RuIr (R-3m), (0001) surface, slab: large / RPBE / energy of hydrogen adsorption with the revised Perdew–Burke–Ernzerhof (RPBE) functional: -0.27 eV
Rh₄GaGeAs₂ (P1, #1), (11̄0)-oriented surface / RPBE / energy of hydrogen adsorption with the revised Perdew–Burke–Ernzerhof (RPBE) functional: -0.08 eV
LaNi2GeSb (P4/nmm), (101) surface / RPBE / energy of hydrogen adsorption with the revised Perdew–Burke–Ernzerhof (RPBE) functional: -0.08 eV / energy of sulfur adsorption with the revised Perdew–Burke–Ernzerhof (RPBE) functional: -1.83 eV / hydrogen adsorption energy minus sulfur adsorption energy calculated with the RPBE functional: 1.75 eV
Pd₅S₂ (C2/c, #15), (100)-oriented surface / RPBE / energy of hydrogen adsorption with the revised Perdew–Burke–Ernzerhof (RPBE) functional: -0.09 eV
ZnHf₄N₃ (P6₃/mmc, #194), (0001)-oriented surface / RPBE / energy of hydrogen adsorption with the revised Perdew–Burke–Ernzerhof (RPBE) functional: -1.17 eV
WCoB (Pnma, #62), (210)-oriented surface, slab: large / RPBE / energy of hydrogen adsorption with the revised Perdew–Burke–Ernzerhof (RPBE) functional: -0.72 eV
D03 Fe₃Co (Fm3̄m, #225), (110)-oriented surface, slab: large / RPBE / energy of hydrogen adsorption with the revised Perdew–Burke–Ernzerhof (RPBE) functional: -0.56 eV / energy of nitrogen adsorption with the revised Perdew–Burke–Ernzerhof (RPBE) functional: -0.72 eV / hydrogen adsorption energy minus nitrogen adsorption energy calculated with the RPBE functional: 0.16 eV
Co₂AlB₂ (C2/m, #12), (011)-oriented surface / RPBE / energy of hydrogen adsorption with the revised Perdew–Burke–Ernzerhof (RPBE) functional: -0.15 eV / energy of nitrogen adsorption with the revised Perdew–Burke–Ernzerhof (RPBE) functional: -0.27 eV / hydrogen adsorption energy minus nitrogen adsorption energy calculated with the RPBE functional: 0.12 eV
Zr₂N (P4₂/mnm, #136) / RPBE / energy of hydrogen adsorption with the revised Perdew–Burke–Ernzerhof (RPBE) functional: -1.11 eV
Na₂Zr₆O₆N₃ (P3̄1m, #162), (0001)-oriented surface, slab: large / RPBE / energy of hydrogen adsorption with the revised Perdew–Burke–Ernzerhof (RPBE) functional: -0.28 eV
Y₆PtTe₅ (P3̄m1, #164), (011̄4)-oriented surface / RPBE / energy of hydrogen adsorption with the revised Perdew–Burke–Ernzerhof (RPBE) functional: -0.34 eV
MnPd₃Zn₂ (P2/m, #10), (001)-oriented surface / RPBE / energy of hydrogen adsorption with the revised Perdew–Burke–Ernzerhof (RPBE) functional: 0.00 eV
LaRu₂B₂ (Fddd, #70), (111)-oriented surface, slab: large / RPBE / energy of hydrogen adsorption with the revised Perdew–Burke–Ernzerhof (RPBE) functional: -0.73 eV / energy of nitrogen adsorption with the revised Perdew–Burke–Ernzerhof (RPBE) functional: -0.92 eV / hydrogen adsorption energy minus nitrogen adsorption energy calculated with the RPBE functional: 0.19 eV
RbKCaSnO4 (I-4), (100) surface / RPBE (remark: relaxed again to a volume 9% larger than its try's) / energy of hydrogen adsorption with the revised Perdew–Burke–Ernzerhof (RPBE) functional: 0.06 eV
Bi₂CoIrSe₂ (P2₁, #4), (001)-oriented surface / RPBE / energy of hydrogen adsorption with the revised Perdew–Burke–Ernzerhof (RPBE) functional: -0.08 eV
NiCu₅SnGe (Pm, #6), (100)-oriented surface / RPBE / energy of hydrogen adsorption with the revised Perdew–Burke–Ernzerhof (RPBE) functional: -0.36 eV
SrMg₉Pd₃ (C2/m, #12), (010)-oriented surface / RPBE / energy of hydrogen adsorption with the revised Perdew–Burke–Ernzerhof (RPBE) functional: -0.20 eV / DFT-RPBE CO adsorption energy: -0.86 eV / H adsorption energy minus CO adsorption energy (RPBE): 0.66 eV
Cu₃Ga₄Se₈ (I4̄m2, #119), (001)-oriented surface / RPBE (remark: relaxed again to a volume 10% larger than its try's) / energy of hydrogen adsorption with the revised Perdew–Burke–Ernzerhof (RPBE) functional: -0.47 eV
Re₃As₇ (Im3̄m, #229), (211)-oriented surface / RPBE / energy of hydrogen adsorption with the revised Perdew–Burke–Ernzerhof (RPBE) functional: -0.23 eV
CrTiN₂ (R3̄m, #166), (101̄4)-oriented surface, slab: large / RPBE / energy of hydrogen adsorption with the revised Perdew–Burke–Ernzerhof (RPBE) functional: 0.24 eV / DFT-RPBE OH adsorption energy: -0.51 eV / H adsorption energy minus OH adsorption energy (RPBE): 0.75 eV
Li3Zr12O8N8 (P2/m), (001) surface, slab: large / RPBE / energy of hydrogen adsorption with the revised Perdew–Burke–Ernzerhof (RPBE) functional: 0.50 eV
VW₄MnZn₆Al₁₂ (Pm, #6), (001)-oriented surface, slab: large / RPBE / energy of hydrogen adsorption with the revised Perdew–Burke–Ernzerhof (RPBE) functional: -0.35 eV
Ta₃MoS₆ (P6₃/mcm, #193), (0001)-oriented surface, slab: large / RPBE / energy of hydrogen adsorption with the revised Perdew–Burke–Ernzerhof (RPBE) functional: -0.44 eV
Zr₈Ge₈Sb₂AsTe₅ (Pmm2, #25), (001)-oriented surface / RPBE / energy of hydrogen adsorption with the revised Perdew–Burke–Ernzerhof (RPBE) functional: 0.66 eV / DFT-RPBE OH adsorption energy: 0.83 eV / H adsorption energy minus OH adsorption energy (RPBE): -0.17 eV